{"compound": "B-for-Si substitution at the C49-TiSi2(010)//Si(001) interface", "system": "0.84×10¹⁴ per cm²", "method": "r²SCAN", "remark": "another sort of site lies lower; the contact is strongly strained; the reference site may not be converged; an idealized interface; this method failed its lab check", "segregation energy from bulk Si [eV]": -0.47, "segregation energy referenced to the C49-TiSi2 interior (negative favours the interface) [eV]": 0.44}
{"compound": "iron in an interstitial site at the dimer-containing SiO2/Si(001) interface", "system": "0.84×10¹⁴ per cm²", "method": "r²SCAN", "remark": "an idealized interface; this method failed its lab check", "segregation energy from bulk Si [eV]": 0.12, "upward shift of the SiO2 band edges relative to silicon caused by the dopant [eV]": -0.07}
{"compound": "Ru_Ni substitutional defect at the interface between NiSi(100) and Si(111)", "system": "1.3×10¹⁴ per cm²", "method": "HSE", "remark": "the contact is strongly strained; an idealized interface; the same calculation in r2SCAN failed its lab check", "impurity segregation energy (interface minus bulk NiSi) [eV]": -0.35}
{"compound": "Si→As substitution at the PtSi(110)/Si(111) junction interface", "system": "1.3×10¹⁴ per cm²", "method": "HSE", "remark": "a nearly equal site gives another shift; an idealized interface; the same calculation in r2SCAN failed its lab check", "segregation energy from bulk Si [eV]": -0.55, "impurity segregation energy (interface minus bulk PtSi) [eV]": -1.14, "partition energy in PtSi relative to Si [eV]": 0.59, "Schottky barrier height change for electrons relative to the clean interface [eV]": -0.45}
{"compound": "substitutional Mg impurity (Al or Ga site) at the AlN/GaN(0001) interface", "system": "2.85×10¹⁴ per cm²", "method": "r²SCAN", "impurity segregation energy (interface minus bulk GaN) [eV]": -0.07, "impurity segregation energy (interface minus bulk AlN) [eV]": -0.24, "partition energy in AlN relative to GaN [eV]": 0.17}
{"compound": "Pt_Ni substitutional defect at the interface between NiGe(212) and Ge(001)", "system": "1.55×10¹⁴ per cm²", "method": "r²SCAN", "remark": "the contact is strongly strained; an idealized interface; this method failed its lab check", "impurity segregation energy (interface minus bulk NiGe) [eV]": -0.17}
{"compound": "As substituting for Ge or Si at the CoSi2(001)/Si0.5Ge0.5(001) interface", "system": "0.81×10¹⁴ per cm²", "method": "r²SCAN", "remark": "a nearly equal site gives another shift; the contact is strongly strained; an idealized interface; this method failed its lab check", "impurity segregation energy (interface minus bulk Si0.5Ge0.5) [eV]": -0.73, "impurity segregation energy (interface minus bulk CoSi2) [eV]": -0.73}
{"compound": "Te-for-Si substitution at the C49-TiSi2(021)//Si(110) interface", "system": "0.6×10¹⁴ per cm²", "method": "r²SCAN", "remark": "the contact is strongly strained; the reference site may not be converged; an idealized interface; this method failed its lab check", "segregation energy from bulk Si [eV]": -2.47, "segregation energy referenced to the C49-TiSi2 interior (negative favours the interface) [eV]": -2.00}
{"compound": "substitutional In at the SiO2/Si(110) interface, Si site, graded interface model", "system": "1.59×10¹⁴ per cm²", "method": "r²SCAN", "remark": "an idealized interface; this method failed its lab check", "segregation energy from bulk Si [eV]": -0.38}
{"compound": "In-for-Si substitution at the C49-TiSi2(021)//Si(110) interface", "system": "1.19×10¹⁴ per cm²", "method": "r²SCAN", "remark": "the contact is strongly strained; the reference site may not be converged; a lone dopant may differ; an idealized interface; this method failed its lab check", "segregation energy from bulk Si [eV]": -1.47, "segregation energy referenced to the C49-TiSi2 interior (negative favours the interface) [eV]": -1.00, "ΔE_partition (Si → C49-TiSi2) [eV]": -0.46}
{"compound": "TiC(111) contact to 4H-SiC(0001) with interstitial F at the interface", "system": "0.76×10¹⁴ per cm²", "method": "r²SCAN", "remark": "the reference site may not be converged; an idealized interface; this method failed its lab check on Si and Ge", "E_interface − E_bulk(4H-SiC) of the dopant [eV]": -3.26, "impurity segregation energy (interface minus bulk TiC) [eV]": -0.65}
{"compound": "Si→S substitution at the MoSi2(110)/Si(001) junction interface", "system": "1.12×10¹⁴ per cm²", "method": "HSE", "remark": "a lone dopant may differ; an idealized interface; the same calculation in r2SCAN failed its lab check", "impurity segregation energy (interface minus bulk MoSi2) [eV]": -2.71, "Schottky barrier height change for electrons relative to the clean interface [eV]": -0.42}
{"compound": "B in place of Si at the interface of ScSi(010) on Si(001)", "system": "1.69×10¹⁴ per cm²", "method": "HSE", "remark": "another sort of site lies lower; a nearly equal site gives another shift; the reference site may not be converged; a lone dopant may differ; an idealized interface; the same calculation in r2SCAN failed its lab check", "segregation energy from bulk Si [eV]": -1.20, "impurity segregation energy (interface minus bulk ScSi) [eV]": -1.42, "partition energy in ScSi relative to Si [eV]": 0.22}
{"compound": "interstitial oxygen at the interface of Si0.5Ge0.5 grown on (001)-oriented germanium", "system": "0.78×10¹⁴ per cm²", "method": "r²SCAN", "remark": "the alloy is an ordered stand-in", "segregation energy from bulk Ge [eV]": -1.85, "impurity segregation energy (interface minus bulk Si0.5Ge0.5) [eV]": 0.01, "shift in band alignment of Si0.5Ge0.5 with respect to germanium [eV]": 0.01}
{"compound": "Sb in place of Si at the interface of CoSi2(111) on Si(111), type B", "system": "0.65×10¹⁴ per cm²", "method": "r²SCAN", "remark": "the contact is strongly strained; an idealized interface; this method failed its lab check", "segregation energy from bulk Si [eV]": -0.67, "impurity segregation energy (interface minus bulk CoSi2) [eV]": -1.12}
{"compound": "C in place of Si at the interface of NiSi2(111) on Si(111), type B", "system": "1.95×10¹⁴ per cm²", "method": "r²SCAN", "remark": "another sort of site lies lower; a lone dopant may differ; an idealized interface; this method failed its lab check", "segregation energy from bulk Si [eV]": 0.02, "impurity segregation energy (interface minus bulk NiSi2) [eV]": -2.16, "partition energy in NiSi2 relative to Si [eV]": 2.18, "Schottky barrier height change for electrons relative to the clean interface [eV]": -0.01}
{"compound": "Si0.75Ge0.25/Si(001) heterojunction with Se on an interfacial Ge or Si site", "system": "1.69×10¹⁴ per cm²", "method": "r²SCAN", "remark": "the alloy is an ordered stand-in", "segregation energy from bulk Si [eV]": -0.05, "impurity segregation energy (interface minus bulk Si0.75Ge0.25) [eV]": 0.01, "partition energy in Si0.75Ge0.25 relative to Si [eV]": -0.05}
{"compound": "Si impurity on the Ga site at the Pd(001)/GaAs(001) interface", "system": "1.56×10¹⁴ per cm²", "method": "HSE", "remark": "the reference site may not be converged; a lone dopant may differ; an idealized interface; the same calculation in r2SCAN failed its lab check on Si and Ge", "impurity segregation energy (interface minus bulk GaAs) [eV]": -1.89}
{"compound": "Si0.5Ge0.5/Si(110) heterojunction with Sb on an interfacial Ge or Si site", "system": "1.19×10¹⁴ per cm²", "method": "HSE", "remark": "the alloy is an ordered stand-in", "segregation energy from bulk Si [eV]": 0.02, "impurity segregation energy (interface minus bulk Si0.5Ge0.5) [eV]": -0.01, "partition energy in Si0.5Ge0.5 relative to Si [eV]": 0.02}
{"compound": "HfN(111)/GaN(0001) interface with Mg substituted for Ga", "system": "0.71×10¹⁴ per cm²", "method": "r²SCAN", "remark": "another sort of site lies lower; the reference site may not be converged; an idealized interface; this method failed its lab check on Si and Ge", "impurity segregation energy (interface minus bulk GaN) [eV]": -0.49}
{"compound": "Si dopant on the interfacial Ga site of the NiAl(001)/GaAs(001) contact", "system": "1.56×10¹⁴ per cm²", "method": "HSE", "remark": "the reference site may not be converged; a lone dopant may differ; an idealized interface; the same calculation in r2SCAN failed its lab check on Si and Ge", "impurity segregation energy (interface minus bulk GaAs) [eV]": -0.86}
{"compound": "As in place of Ge or Si at the interface of NiSi0.5Ge0.5(010) on Si0.5Ge0.5(001)", "system": "1.62×10¹⁴ per cm²", "method": "r²SCAN", "remark": "a nearly equal site gives another shift; the reference site may not be converged; an idealized interface; this method failed its lab check", "impurity segregation energy (interface minus bulk Si0.5Ge0.5) [eV]": -0.67, "impurity segregation energy (interface minus bulk NiSi0.5Ge0.5) [eV]": -0.27, "partition energy in NiSi0.5Ge0.5 relative to Si0.5Ge0.5 [eV]": -0.40}
{"compound": "Bi substituting for Ge or Si at the NiSi0.5Ge0.5(10-1)/Si0.5Ge0.5(111) interface", "system": "0.94×10¹⁴ per cm²", "method": "r²SCAN", "remark": "an idealized interface; this method failed its lab check", "impurity segregation energy (interface minus bulk Si0.5Ge0.5) [eV]": -0.92, "impurity segregation energy (interface minus bulk NiSi0.5Ge0.5) [eV]": -0.98, "Schottky barrier height change for electrons relative to the clean interface [eV]": -0.02}
{"compound": "O as an interstitial at the interface of NiGe(001) on Ge(001)", "system": "1.03×10¹⁴ per cm²", "method": "r²SCAN", "remark": "another sort of site lies lower; the contact is strongly strained; an idealized interface; this method failed its lab check", "segregation energy from bulk Ge [eV]": -0.98, "impurity segregation energy (interface minus bulk NiGe) [eV]": -2.15, "partition energy in NiGe relative to Ge [eV]": 1.17}